Calculated properties

## beta-N$_{4}$Si$_{3}$ (P6$_{3}$/m, no. 176), substitutional Sb impurity at the Si site, q = +1, w/o free-carrier scattering, directional avg.
r²SCAN + T-matrix and Boltzmann transport results
remark: this method missed its lab check on dopants that give free carriers; the defect's scattering is probably a little low; may not be converged in the phonon mesh; rough, as it's largely extrapolated to long waves; this method makes the pure crystal's conductivity far too high
300 K lattice thermal conductivity at a defect density of 1E21 cm-3: 24.5 W/mK

## gas-phase reaction InMe2Et → InMeEt + Me
CCSD(T)//PBE0-D3(BJ) results
remark: not checked against measurements
ΔH$_{diss}$(298 K) of the bond: 263.6 kJ mol⁻¹

## dissociative electron attachment to gas-phase SbO$_{2}$F yielding SbOF⁻ + O
B2GP-PLYP-D3(BJ)//ωB97X-D3(BJ) results
remark: not checked against measurements
thermochemical threshold at 0 K: 0.46 eV

## isolated ZnO(10-10) slab of 6 cation planes built from the P6_3mc wurtzite phase, 2×1 cell, with 2 × (O replaced by 2 F) on each face per 34 Å² cell
r²SCAN+rVV10 results
remark: not checked against measurements
cation interlayer relaxation Δd_1,2 vs. bulk (counted from the surface inward, top and bottom averaged): 9.5 %
cation interlayer relaxation Δd_2,3 vs. bulk (counted from the surface inward, top and bottom averaged): -0.3 %
cation interlayer relaxation Δd_3,4 vs. bulk (counted from the surface inward, top and bottom averaged): 0.0 %